| Formula | Space group | System | Method | Result |
|---|---|---|---|---|
| InGa2Al10Sb11As2 | C2 | - | r²SCAN | total magnetic moment per atom 0.00 μB/atom |
| cubic YTc2 | Fd-3m | - | r²SCAN | modulus of rigidity 10 GPa; Young's modulus of elasticity 30 GPa |
| wurtzite magnesium monosulfide | - | temperature: 300 | HSE06 | lattice thermal cond. κ_latt ∥ c (T = 300 K, HSE06, Boltzmann eq.) 40.59 W/m-K |
| orthorhombic Re3CoOs | Cmcm | - | r²SCAN | total magnetic moment per atom 0.00 μB/atom |
| monoclinic PbSnS2 | P21/c | temperature: 600, bands: hse06, carriers: electrons, doping: 19 | AMSET without the carriers' screening of phonons (r²SCAN's bands fitted to HSE06's, with spin-orbit coupling) | electron mobility at 600 K (AMSET) 40 cm²/(V s); AMSET-calculated n-type mobility at 600 K along the axis with the second-highest mobility 29 cm²/(V s); POP share of the total electron scattering rate at 600 K (pure crystal) 96 %; polar optical phonon scattering rate of electrons in the pure crystal at 600 K 123.4 per ps; electron drift mobility μ computed using AMSET at a carrier density of 10¹⁹ cm⁻³ and 600 K 37 cm²/(V s); AMSET n-type conductivity at 600 K for n = 10¹⁹ cm⁻³ 59 S/cm |
| monoclinic CsHgSb | C2/m | - | r²SCAN+rVV10 | heat of formation -0.38 eV per atom |
| TiSnGe2Se6 | R3 | - | optB88-vdW | computed minimum direct band gap 0.72 eV |
| tetragonal Be4SeS3 | I-42m | - | HSE06 | computed Eg 3.72 eV |